compound, symmetry, system, method, work of adhesion on sapphire(0001) (r2SCAN) [J m⁻²]
NbSi, "Cmcm, No. 63", partner: sapphire(0001), DFT-r2SCAN, 0.60